First-principles data

CdBiO2Cl, V_Bi^{0} center in a sheet, 20-site supercell
functional: DFT-PBEsol
thickness between the outermost atoms: 5.799 Å
average nearest-neighbor outward relaxation at the defect site: 0.355 Å
displacement d_max of the most displaced host atom: 2.203 Å